* rhombohedral Al$_{5}$B$_{2}$P$_{2}$N$_{5}$ (R3m): PET-MAD-S 1.6 (machine-learned potential) ΔE$_{f}$ -0.96 eV/atom
* tetragonal InAgCu$_{2}$Sn$_{8}$ (I4/mmm): r2SCAN ΔE$_{f}$ 0.13 eV/atom
* SrCdO2 (Pnma, no. 62): r2SCAN+D3(BJ)-ATM ΔE$_{f}$ -2.17 eV/atom
* hexagonal Sc$_{3}$GaAl$_{3}$Ge$_{2}$ (P$\bar{6}$2m): AM05 ΔE$_{f}$ -0.59 eV/atom
* YCuAs (P63/mmc): optB88-vdW ΔE$_{f}$ -0.88 eV/atom
* LaN (P63/mmc): PET-MAD-S 1.6 (machine-learned potential) ΔE$_{f}$ -1.35 eV/atom; vs expt.: LaN (rock salt, Fm-3m): formation enthalpy = -302 kJ/mol
* orthorhombic ZrTaNb$_{2}$N$_{4}$ (Pmm2): vdW-DF3-opt1 (remark: doubtful: it includes the strain energy of another functional's geometry) ΔE$_{f}$ -1.53 eV/atom
* monoclinic Cs$_{2}$Te$_{5}$ (C2/m): r2SCAN ΔE$_{f}$ -0.69 eV/atom
* orthorhombic SiTeS (I2$_{1}$2$_{1}$2$_{1}$): PET-OMAD-S (machine-learned potential) ΔE$_{f}$ -0.30 eV/atom
* orthorhombic ordered Hf$_{0.5}$Ti$_{1.5}$N (Imma): MACE-MPA-0 (machine-learned potential) ΔE$_{f}$ -1.30 eV/atom
* triclinic Ba$_{3}$SrN$_{4}$Cl$_{2}$ (P1): PBEsol ΔE$_{f}$ -1.33 eV/atom
* tetragonal Ag$_{4}$CuSi (P4/mmm): PET-OMat-S (machine-learned potential) ΔE$_{f}$ 0.25 eV/atom